DFT results

r2SCAN+U predicts that hexagonal VO (P63/mmc) (temperature: 300) has a Γ_4ph/Γ_total of heat-carrying phonons at 300 K (r2SCAN+U, BTE) of 8.4 % and a mean free path at which the normalized cumulative κph reaches 0.5 at 300 K in r²SCAN+U BTE calculations of 117.4 nm.